DFT results

formula, symmetry, system, method, remark, result
F-for-O substitution in amorphous In-Ga oxide with 1 In to every 2 Ga, -, "charge +1, as a fluoride ion, with F bonded to Ga at 1.91 Å", r2SCAN, a learned potential made the glass, wavenumber of the highest harmonic normal mode of the defect in a frozen host 404 1/cm; net Bader charge of that fluorine atom -0.81 e
"aqueous conversion of [AlF3(OH)]⁻ (tetrahedral, singlet) to [AlF3(OH)(H2O)]⁻ (trigonal bipyramidal, singlet)", -, balanced by liquid water, PBE0-D3(BJ)/SMD//B3LYP-D4 with no outer waters, not checked against measurements, standard-state Gibbs free energy change (25 °C) 30.0 kJ mol⁻¹
Y3Pd2, R-3, r2SCAN structure, r2SCAN + SOC, "a lower, magnetic state may exist", "specific Sharvin conductance, (0001) plane 0.305 ×10¹⁵ S/m²; specific Sharvin conductance, (10-10) plane 0.241 ×10¹⁵ S/m²; specific Sharvin conductance, (11-20) plane 0.240 ×10¹⁵ S/m²; specific Sharvin conductance, (10-11) plane 0.255 ×10¹⁵ S/m²"
Cl⁺ fragment ion production via e⁻ + NFCl₂ → NFCl + Cl⁺ + 2e⁻ in the gas phase, -, -, B2GP-PLYP-D3(BJ)//ωB97X-D3(BJ), not checked against measurements, reaction threshold energy from thermochemistry at 0 K 14.28 eV
gaseous Ru(OAc)2, -, name: bis(acetato)ruthenium, ωB97M-V without VV10//ωB97X-D3(BJ), not checked against measurements, average static electronic dipole polarizability 14.0 Å³
low-density amorphous InGaZnO₄ (5.24 g/cm³), -, "O atom (neighbours Ga at 1.89 Å (which has 4 O), Ga at 1.91 Å (5 O), Zn at 2.04 Å (4 O), In at 2.42 Å (5 O)), defect-free, quenched sample 2", HSE06 ΔSCF on r2SCAN geometries, not checked against measurements; a learned potential made the glass, "O 1s chemical shift in binding energy, referenced to the average of all O sites in the defect-free film 0.72 eV"
gas-phase reaction GaMe2(OPh) → GaMe2 + OPh, -, -, a collision-limit estimate on ωB97M(2)//PBE0-D3(BJ), not checked against measurements, "maximum possible log10 k∞ at 200 °C, k∞ in s⁻¹ -19.6; maximum possible log10 k∞ at 300 °C, k∞ in s⁻¹ -12.8; maximum possible log10 k∞ at 400 °C, k∞ in s⁻¹ -8.0"
HfZrO4, P-1, "Au on Hf's site, an ordered alloy", HSE06, -, nearest-neighbor Au-O distance (charge state -3) 1.98 Å; off-center displacement of Au (charge state -3) 1.21 Å
(101) face of alpha-cristobalite SiO₂ with 2.4 O-bound trimethylsilyl groups and 2.4 OH groups per square nanometre, -, "surface C atom (bonded to 3 H, and to C of the adsorbate; 1.2 Å below the adsorbate-free surface's top heavy atom) beside reacted CF3COOH (turned into C3H4F3O2 (with CH3 from the slab, on Si)), coverage 0.61 per nm²", r2SCAN ΔSCF on r2SCAN+rVV10 geometries, "its lab check passed, but had no case like this; one of several forms of this termination; other products may be lower", C 1s XPS binding energy referred to the vacuum level of the surface before adsorption and calibrated to a single measured peak 289.63 eV
the gas-phase reaction Zr(NMe2)3(NEt2) → ZrH(NMe2)3 + EtN=CHMe, -, -, r2SCAN-D4//PBE0-D3(BJ), not checked against measurements; the saddle lies below the separated products, single-step enthalpy barrier at 298 K 151.2 kJ mol⁻¹
the reaction SiI2CH3* → CH3* + SiI2* on Si-terminated C49-TiSi2(021) (axes a < c < b), -, -, harmonic transition-state theory on r2SCAN+rVV10//rev-vdW-DF2, the same calculation in rev-vdW-DF2 missed its lab check on barriers; an adsorbate has partly split; further bonds break past the saddle, "log10 of the site-normalized backward rate constant in s⁻¹ at unit coverages, 300 °C -3.8"
hydroxyl-covered wurtzite-type ZnO(0001) bearing 5.6 bridge-bonded OH groups per square nanometer, -, "surface Zn atom (bonded to 3 O, and to O of the adsorbate; 1.4 Å below the adsorbate-free surface's top heavy atom) beside the adsorbed product of the step OH* + CF3COOH → O2CCF3* + H2O, coverage 0.92 per nm²", r2SCAN on r2SCAN+rVV10 geometries, the slab has an unscreened polarization field; the product may have lower forms, ground-state QTAIM charge of Zn 1.29 e; Bader charge of Zn with the core hole (hole charge included) 1.89 e
the gas-phase reaction Nb(NMe2)5 → NbH(NMe2)4 + MeN=CH2, -, -, transition-state theory on r2SCAN-D4//PBE0-D3(BJ), not checked against measurements; the saddle lies below the separated products, log10 of the high-pressure-limit rate constant in s⁻¹ at 200 °C -3.8; log10 of the high-pressure-limit rate constant in s⁻¹ at 300 °C -0.8; log10 of the high-pressure-limit rate constant in s⁻¹ at 400 °C 1.3
amorphous Sc2O3, -, "reaction Sc-O + H2O → Sc-OH + H-O of one molecule with one Sc-O bond, at one 2.04 Å bond picked as typical, with the attacked Sc bonded to 5 O, and the leaving O to 4 Sc at angles of 88°, 89° and 134° to the bond", PBE0-D3(BJ) on r2SCAN+rVV10 geometries, the same calculation in r2SCAN+rVV10 missed its lab check on reaction energies; a learned potential made the glass; other bonds change too; the search is unsure in glasses with a metal; the molecule falls apart with no barrier; the attacked bond doesn't fully break, E(product) − E(empty glass) − E(free molecule) 0.58 eV
Ti at the coincidence-lattice interface between Rh(111) and Si-terminated 3C-SiC(111), -, "one solute atom per 0.75 nm², matched at 4:3 surface cells, rotated by 30°, SiC strained by 0.7% and 0.7%", RPBE, "not checked against measurements; an idealized interface, with no sites tried inside the SiC", "E_seg at the most favorable segregation site, relative to a substitutional site in bulk Rh (negative if bound) -0.11 eV"
"(Mg, Sn)-codoped w-GaN with Mg on 25% and Sn on 25% of cation sites", -, "stress-free, one quasi-random Ga24Mg12Sn12N48 cell", r2SCAN, not checked against measurements, kt² 4.3 %